Calculated properties

compound	case	method	remark	result
a free-standing (100) film of 6 cation layers cut from antipolar orthorhombic (Pbca) ZrO2	indexed on a 10.1 × 5.3 × 5.1 Å cell, with 1 HF taken up on each face per 27 Å² cell	r2SCAN+rVV10	not checked against measurements	cation Bader charge averaged over cation layer 1 on both sides (layer 1 = outermost) 2.66 e; cation Bader charge averaged over cation layer 2 on both sides (layer 1 = outermost) 2.67 e; cation Bader charge averaged over cation layer 3 on both sides (layer 1 = outermost) 2.68 e
a free-standing (001) film of 8 cation layers cut from non-polar orthorhombic (Pbcn) Hf0.5Zr0.5O2	indexed on a 5.0 × 5.7 × 5.2 Å cell, Hf and Zr in alternate planes, bare	r2SCAN+rVV10	not checked against measurements	cation Bader charge averaged over cation layer 1 on both sides (layer 1 = outermost) 2.60 e; cation Bader charge averaged over cation layer 2 on both sides (layer 1 = outermost) 2.67 e; cation Bader charge averaged over cation layer 3 on both sides (layer 1 = outermost) 2.68 e; cation Bader charge averaged over cation layer 4 on both sides (layer 1 = outermost) 2.68 e
a free-standing (010) film of 2 cation layers cut from polar orthorhombic (Pca21) HfO2	polar axis c, with 2 × (O replaced by 2 F) on each face per 26 Å² cell	r2SCAN+rVV10	not checked against measurements; the film left that phase as it relaxed, and what it became depends on the search	cation Bader charge averaged over cation layer 1 on both sides (layer 1 = outermost) 2.76 e
free-standing wurtzite (P6_3mc) ZnO(0001) slab with 5 cation layers	bare, faces named by its polarization as cut	r2SCAN+rVV10	not checked against measurements; the film left that phase as it relaxed, and what it became depends on the search	mean QTAIM charge of the cations in cation plane 1 from the surface at the positive end of the polarization 1.27 e; mean QTAIM charge of the cations in cation plane 2 from the surface at the positive end of the polarization 1.28 e; mean QTAIM charge of the cations in cation plane 3 from the surface at the positive end of the polarization 1.28 e; mean QTAIM charge of the cations in cation plane 4 from the surface at the positive end of the polarization 1.28 e; mean QTAIM charge of the cations in cation plane 5 from the surface at the positive end of the polarization 1.27 e
unsupported (010) thin film of brookite-phase TiO2 with 4 cation layers	indices defined for lattice constants 9.2, 5.4, 5.1 Å, nothing adsorbed	r2SCAN+rVV10	not checked against measurements	cation Bader charge averaged over cation layer 1 on both sides (layer 1 = outermost) 2.26 e; cation Bader charge averaged over cation layer 2 on both sides (layer 1 = outermost) 2.33 e
free-standing α-Al2O3(10-10) thin film (corundum, R-3c, 12 cation layers)	indices referred to a 4.8 × 4.8 × 13.0 Å cell, in-plane lattice parameters optimized, as-cut areas used, clean surfaces	r2SCAN+rVV10	not checked against measurements	cation Bader charge averaged over cation layer 1 on both sides (layer 1 = outermost) 2.49 e; cation Bader charge averaged over cation layer 2 on both sides (layer 1 = outermost) 2.51 e; cation Bader charge averaged over cation layer 3 on both sides (layer 1 = outermost) 2.51 e; cation Bader charge averaged over cation layer 4 on both sides (layer 1 = outermost) 2.52 e; cation Bader charge averaged over cation layer 5 on both sides (layer 1 = outermost) 2.52 e; cation Bader charge averaged over cation layer 6 on both sides (layer 1 = outermost) 2.52 e